Task: estimate the PBE0-D3(BJ)//ωB97X-D3(BJ) result for the gas-phase dissociative electron attachment e⁻ + SiH2(NHMe2) → SiH(NHMe2) + H⁻ (remark: not checked against measurements).
Answer: reaction threshold energy from thermochemistry at 0 K 2.59 eV

Task: estimate the r2SCAN+rVV10 result for Hf₀.₅Zr₀.₅O₂:Ti (Pca2₁, Ti on 6.25% of cation sites) (film orientation (001), 0% biaxial strain, Hf₁₅Zr₁₅Ti₂O₆₄ simulation cell, one quasi-random structure).
Answer: mean Z* of Ti 5.24 e, mean Z* of Hf 5.27 e, mean Z* of Zr 5.35 e and mean Z* of O -2.65 e

Task: estimate the rev-vdW-DF2//r2SCAN+rVV10 result for the reaction HfCl4 → HfCl3* + Cl* at a full inhibitor layer of trimethylamine (bound by NMe3 → C3H8N* + ½ H2; 3.4 per nm²) on W(110) (clean surface) (1.48 nm² periodic slab model) (remark: not checked against measurements; the inhibitors move aside, over an unknown barrier; the top may be a constrained point on the way into the layer).
Answer: ΔETS (vs. separated reactants) -0.09 eV and change in transition-state energy due to the inhibitor (inhibited − uninhibited, most favorable site on each) 2.53 eV

Task: estimate the RPBE//rev-vdW-DF2 result for SiCl adsorbed on the Rh(211) surface precovered with 23.4 × 10^14 Si atoms/cm² (periodic surface cell of 1.07 square nanometres) (remark: the same calculation in rev-vdW-DF2 missed its lab check on clean surfaces; the surface itself rearranges; the layer rearranges into a lower form than its reference; an adsorbed state may be short-lived).
Answer: formation energy (gas-phase references: SiH₄, HCl, H₂) 2.29 eV and ΔΔE_ads vs. clean surface (positive = weaker binding) 5.27 eV

Task: estimate the transition-state theory on ωB97M-V//r2SCAN+rVV10 result for the reaction C4H9S* + H2O → BuSH + OH* at a full inhibitor layer of butanethiol (bound by BuSH + OH* → C4H9S* + H2O; 3.3 per nm²) on OH-terminated amorphous HfO₂ (6.7 OH nm⁻²) (in-plane cell area 1.19 nm², pressure of the gas 10 Pa) (remark: r2SCAN+rVV10 missed its lab check on layers' densities and losses; an upper limit; from a constrained structure, not a true saddle; one patch of a glass that a learned potential made; with estimated vibrations).
Answer: Arrhenius activation energy for reaction from the adsorbed state (250 °C) 0.98 eV, log10 of the rate constant from the adsorbed state in s⁻¹ at 250 °C 5.5 and log10 γ (γ = reaction probability per collision) at 250 °C -5.1

Task: estimate the transition-state theory on HSE06-D3(BJ)//r2SCAN+rVV10 result for the etch step (*CH2)(*O)2SiF + H2O(g) → (*CH2)(*O)SiF(OH) + *OH (H2O breaking the Si-O back bond; CH2 in place of one of the site's O neighbours) on hydroxylated (101) face of α-cristobalite (SiO₂) bearing 4.9 Q³ silanols per nm² (lateral cell size: 1.63 nm²) (remark: r2SCAN+rVV10 missed its lab check on barriers; a higher saddle may lie on the way).
Answer: log10 of the reaction rate per free site in s⁻¹ from the gas phase at 1 Torr and 25 °C -18.1, log10 of the reaction rate per free site in s⁻¹ from the gas phase at 1 Torr and 250 °C -9.7, log10 of the reaction rate per free site in s⁻¹ from the gas phase at 1 Torr and 600 °C -5.1, log10 of the rate constant in s⁻¹ for reaction from the adsorbed state at 25 °C -17.2, log10 of the rate constant in s⁻¹ for reaction from the adsorbed state at 250 °C -4.9 and log10 of the rate constant in s⁻¹ for reaction from the adsorbed state at 600 °C 1.5

Task: estimate the r2SCAN ΔSCF result for the C-H pair (C_B–Hᵢ) in zinc blende boron nitride (charge 0, atom: N with 1 C at 1.48 Å and 3 B at 1.53 to 1.60 Å, 1.5 Å from the defect) (remark: such values missed their lab check).
Answer: N 1s BE shift vs. pristine crystal 0.92 eV, initial-state term of ΔEB(N 1s) (defective minus perfect crystal) 1.00 eV and ΔEB(N 1s) due to final-state effects (vs. the pristine host) -0.08 eV

Q: What does DD-PBE0 on HSE06 geometries give for La at the Al position (La_Al) in alpha-aluminum(III) oxide in R3̄c, rhombohedral (charge +1, spin 1/2, about C1 symmetry, nucleus: Al with 6 O at 1.84 to 1.98 Å, 1.88 Å from the atom with the most spin) (remark: the isotropic part lacks core polarization)?
A: The ²⁷Al isotropic hyperfine coupling constant is -11.8 MHz and the ²⁷Al anisotropic hyperfine constant b (A∥ = a + 2b) is 0.75 MHz.

Q: What does LAK with a full core hole on r2SCAN geometries give for an O atom (neighbours Ga at 1.88 Å (which has 4 O), In at 2.17 Å (6 O), In at 2.24 Å (6 O), In at 2.38 Å (5 O)) in amorphous In-Ga-Zn oxide (In:Ga:Zn = 3:1:1) (defect-free, quenched sample 1, 1 eV broadening, energy scale calibrated to ZnO's measured peak) (remark: such values missed their lab check; a learned potential made the glass)?
A: The leading-edge position of the O K-edge XAS at σ_abs = 0.25 Mb is 532.19 eV, the centroid energy of the O K-edge absorption spectrum between 528 and 548 eV is 538.14 eV, the energy of the 1st of 3 peaks in the oxygen K-edge X-ray absorption spectrum is 533.7 eV, the O K-edge photoabsorption peak location (no. 2 of 3) is 536.5 eV and the O K-edge absorption peak energy (3rd of 3 peaks) is 539.8 eV.

Task: estimate the rev-vdW-DF2//r2SCAN+rVV10 result for the reaction OH* + BuSH → SBu* + H2O (BuSH = butanethiol) on hydroxylated ZrO₂(1̄11) in the monoclinic phase, with 4.5 bridging OH/nm² (1.33 nm² periodic slab model) (remark: not checked against measurements).
Answer: energy change of reaction from isolated reactants to adsorbed products -1.10 eV, reaction energy from the separated reactants to the separated products -0.10 eV and energy of desorption of the volatile product 1.00 eV

Q: What does optB88-vdW//rev-vdW-DF2 give for cyclo[CH(SiH₂)CHCHCHCH]* on Si-terminated Mo₃Si(110) (remark: the same calculation in rev-vdW-DF2 missed its lab check)?
A: The formation energy (gas-phase references: SiH₄, CH₄, H₂) is 4.32 eV.

Q: What does rev-vdW-DF2 give for an ordered monolayer of the thiol C2H6S (R-SH → RS* + ½ H2, R = ethyl) on adsorbate-free Ta(110) surface (grafting density 5.21 molecules/nm², 2 per simulation cell) (remark: this kind of calculation missed its lab check)?
A: The monolayer thickness (top atom of the uncoated surface to top atom of the molecules, excluding H) is 3.9 Å.

Task: estimate the PBEsol ΔSCF on r2SCAN+rVV10 geometries result for a surface O atom (bonded to 3 Ru, and to Mo of the adsorbate; 0.4 Å above the adsorbate-free surface's top heavy atom) beside the adsorbed product of the step MoO2Cl2 → MoO2Cl* + Cl* on Ru(0001), with a quarter layer of O in hcp hollows (2×2) (coverage 0.99 per nm²) (remark: its lab check passed, but had no case like this; the product may have lower forms).
Answer: EB(O 1s) (EF = 0, calibrated to one experimental line) 530.71 eV

Q: What does PBEsol on HSE06 geometries give for an O vacancy (charge -1; spin moment 1 μB; 2.7 Å into the amorphous SiO2 from the interface; nearest its centre are Si at 1.7 Å, Si at 1.7 Å and O at 2.6 Å) in a stack of SiO₂/Si₃N₄ stack (remark: atoms' shifts narrowly missed their lab check; one small model of the interface)?
A: The defect-induced initial-state O 1s core-level shift for one atom 3.3 Å from the defect center is -0.50 eV, the defect-induced initial-state Si 2p core-level shift for one atom 3.5 Å from the defect center is -0.92 eV, the defect-induced initial-state O 1s core-level shift for one atom 3.5 Å from the defect center is -0.80 eV, the defect-induced initial-state Si 2p binding-energy shift for one atom 3.6 Å from the defect center (lower-valued of 2 site types at that distance) is -1.05 eV, the initial-state Si 2p core-electron binding energy shift (ΔCEBE) induced by the defect on one atom lying 3.6 Å from its centre, the higher in value of 2 classes at that radius is -0.74 eV and the defect-induced initial-state O 1s binding-energy shift for one atom 3.7 Å from the defect center (lower-valued of 2 site types at that distance) is -0.82 eV.

Q: What does scalar-relativistic LDA give for an isolated system of one neutral hydrogen atom and one neutral tantalum atom (lowest-energy state found, with respect to the isolated atoms) (remark: not checked against measurements)?
A: The interatomic potential energy U(r) at r = 0.07 Å is 7999.2 eV, the interatomic potential energy U(r) at r = 0.1 Å is 4560.5 eV, the interatomic potential energy U(r) at r = 0.125 Å is 3128.1 eV, the interatomic potential energy U(r) at r = 0.15 Å is 2247.3 eV, the interatomic potential energy U(r) at r = 0.2 Å is 1254.5 eV and the interatomic potential energy U(r) at r = 0.25 Å is 759.0 eV.

Q: What does rev-vdW-DF2//r2SCAN+rVV10 give for the removal of one surface atom as SiBr3(g) on initially bare Si0.5Ge0.5(100), with buckled dimers (p(2×2)), after adsorbing 9.8 Br per nm² (1.23 nm² cell) (remark: not checked against measurements; a rebuilt layer, which a real surface needn't reach; an upper bound; one random arrangement of the alloy)?
A: The minimum removal energy over the sites sampled, any ligands coming from the surface is 1.89 eV.

Task: estimate the r2SCAN+rVV10 result for a short-circuited Pt(001)/BaTiO₃(001)/Pt(001) capacitor with a tetragonal P4mm film (13 cation planes thick, ending in TiO2, fcc Pt strained to fit the film, abrupt single-domain model) (remark: not checked against measurements).
Answer: out-of-plane strain εzz in the middle of the film (vs. bulk at the same in-plane lattice constants) -1.1 % and bulk ⟨Δz⟩ (mean out-of-plane polar cation–anion offset) 0.14 Å

Task: estimate the RPBE//rev-vdW-DF2 result for the reaction CoCl* → Co* + Cl* on Si-terminated CoSi2(111) precovered with 2.7 Co per nm² (1.12 nm² cell) (remark: this method puts whole depositions too far uphill; the program warned about an electronic state).
Answer: ΔE of reaction with adsorbates at infinite separation 0.02 eV

Q: What does LAK on r2SCAN geometries give for an O atom (bonded to 4 In; 3.14 Å from the defect) at an O vacancy holding one H (charge +1; as H on metal; the missing O was bonded to 3 In and 1 Zn; nearest metals Zn at 2.1 Å, In at 2.1 Å, In at 2.6 Å, In at 3.1 Å and In at 3.2 Å) in amorphous In-Zn oxide (In:Zn = 1:2) (remark: such values missed their lab check; a learned potential made the glass)?
A: The ¹⁷O C_Q is 4.11 MHz.

Task: estimate the rev-vdW-DF2 result for the reaction Al(N(CH3)2)2Cl* → Al(N(CH3)2)Cl* + N(CH3)2* on Al-terminated θ-CuAl2(001) (remark: this method missed its lab check).
Answer: activation energy from the adsorbed reactant 0.56 eV and ETS − E(gas-phase reactant) -2.24 eV

Q: What does DD-PBE0 give for an interstitially incorporated O₂ molecule in amorphous-phase Ga₂O₃ (averaged over sites adjacent to voids, EF at the CBM, relative to O₂ gas) (remark: a learned potential made the glass; not checked against measurements, and a related check on crystals missed; without dispersion)?
A: The charged-state formation energy (q = 0) is 0.86 eV, the charged-state formation energy (q = -1) is -0.56 eV and the charged-state formation energy (q = -2) is -2.25 eV.

Q: What does r2SCAN+rVV10 give for the band of the bend of OH bonded to three In (the higher in wavenumber of 2 such; 3 modes per cell) at the reacting site before the step O-H* + HfCl4 → O-HfCl3* + HCl on hydroxylated bixbyite In2O3(111), with 3.4 bridging OH per nm² (1.8 nm² cell) (remark: not checked against measurements)?
A: The IR intensity per cell with the field normal to the surface is 0.2 km/mol.

Task: estimate the RPBE//rev-vdW-DF2 result for Al(CH3)Cp adsorbed on Al-terminated γ-TiAl(110) (remark: the same calculation in rev-vdW-DF2 missed its lab check).
Answer: formation energy relative to Al(s), CH₄(g) and H₂(g) 6.88 eV

Task: estimate the HSE06 ΔSCF on r2SCAN geometries result for an O atom (of a hydroxyl; neighbours In at 2.18 Å (which has 5 O), In at 2.26 Å (4 O); H at 0.975 Å; 0.98 Å from the defect) at interstitial H (charge -1; as a hydroxyl; nearest metals Ga at 2.4 Å, In at 2.5 Å, Zn at 2.6 Å, In at 2.6 Å and Ga at 3.5 Å) in amorphous InGaZnO4 (cooled at 3 K/ps) (remark: a learned potential made the glass; metals trap two of the electrons, and in HSE06 such forms are almost never as stable as charge +1; includes a lasting rearrangement of the glass; without the cell's charged background, about 0.2 eV higher per unit of positive charge).
Answer: O 1s XPS binding energy shift vs. the mean over O atoms in the defect-free film 0.36 eV

Q: What does r2SCAN give for interstitial F in amorphous In-Ga oxide (In:Ga = 2:1) (charge -1, as a fluoride ion, with F bonded to Ga at 2.19 Å, In at 2.25 Å, In at 2.32 Å) (remark: a learned potential made the glass)?
A: The highest local vibrational mode frequency of the defect (harmonic, frozen host) is 345 cm-1 and the net atomic charge of that F from Bader analysis is -0.81 e.

Q: What does ωB97M-V//ωB97X-D3(BJ) give for gaseous SnH3(NHtBu) (name: (tert-butylamido)trihydridotin)?
A: The N 2p component of the MO emptied upon vertical ionization is 75 %, the C 2p component of the MO emptied upon vertical ionization is 10 %, the H 1s component of the MO emptied upon vertical ionization is 8 % and the RMS radius of the vertically ionized orbital is 1.6 Å.

Task: estimate the r2SCAN+rVV10 result for HCOOH adsorbed on β-Si3N4(0001) with 6.0 NH2 and 6.0 NH per nm² (coverage 0.67 per nm², intact).
Answer: shortest hydrogen bond donated by the adsorbate's O-H group, H···N distance 1.52 Å, largest adsorption-induced change in O-H bond length 0.101 Å, largest adsorption-induced change in C-O bond length -0.034 Å and largest adsorption-induced change in C-H bond length 0.005 Å

Task: estimate the r2SCAN result for O-deficient orthorhombic Pca2_1 HfO₂ with uncompensated vacancies on 3.12% of the O sites (Hf₃₂O₆₂ supercell, 0% biaxial strain in the (001) film plane) (remark: not checked against measurements).
Answer: direction-averaged clamped-strain static permittivity 21.8, film k value (static, out-of-plane, fixed strain) 22.1, orientationally averaged ε∞ 5.05, ε11^S (static, a = long axis) 19.6, static dielectric constant along b at fixed strain 23.8 and κ along the polar axis c (static, fixed strain) 22.1

Task: estimate the PBEsol result for the Σ53 (6-41)[11-2] symmetric tilt grain boundary in diamond-cubic Si (remark: not checked against measurements; may depend on the cell's size).
Answer: grain boundary energy 0.472 J m⁻²

Task: estimate the rev-vdW-DF2 result for the reaction CNH* → NH* + C* on Al-terminated Al3Ta(110) (remark: this method missed its lab check).
Answer: activation energy from the adsorbed reactant 0.80 eV

Q: What does r2SCAN+rVV10 give for sphalerite-structure GaN:(Ca,Ti) with 25 at.% Ca and 25 at.% Ti relative to all cations (zero pressure, one Ga₂₄Ca₁₂Ti₁₂N₄₈ SQS) (remark: not checked against measurements)?
A: The energy referenced to the wurtzite polymorph is 115.0 meV per formula unit.

Task: estimate the r2SCAN result for an O atom (bonded to 3 In at 2.13 to 2.20 Å) in amorphous InZnO_x (In/Zn = 5/1) (pristine structure from quench run 1) (remark: such values missed their lab check; a learned potential made the glass).
Answer: ¹⁷O C_Q 2.07 MHz and quadrupole asymmetry parameter η 0.89